Simulation summary

At the r2SCAN+rVV10 level, C4H10TeS2Br4 [P1] shows an electron DOS effective mass of 6.2 m_e, an effective conduction band density of states (300 K) of 3.9e+20 cm⁻³, an energy separation between the two lowest conduction bands of 0.04 eV, an effective mass of a hole (m*_h) of 5.2 m_e, a hole DOS mass m_dh of 8.2 m_e and a hole effective density of states (Nv) at 300 K of 5.9e+20 cm⁻³.
At the r2SCAN meta-GGA level, AgTcF5 [C2/c] shows an electron DOS effective mass of 5.4 m_e, an effective conduction band density of states (300 K) of 3.1e+20 cm⁻³, a CB1–CB2 separation within the CBM spin channel of 0.33 eV, an effective mass of a hole (m*_h) of 5.9 m_e, a hole DOS mass m_dh of 8.7 m_e and a hole effective density of states (Nv) at 300 K of 6.4e+20 cm⁻³.